DFT results

wurtzite GaN (P6₃mc), Sr substituting for Ga, charge 0, spin 1/2, about Cs symmetry, nucleus: Ga with 4 N at 1.93 to 1.95 Å, 4.61 Å from the atom with the most spin, mean of 2 alike
functional: r2SCAN on HSE06 geometries
remark: rough, as it's sensitive to the k-mesh; the isotropic part lacks core polarization; in a test radical the isotropic part was over 25% off the all-electron value
isotropic ⁶⁹Ga hyperfine coupling a: -5.83 MHz
axial ⁶⁹Ga hyperfine coupling b (A∥ = a + 2b): 3.41 MHz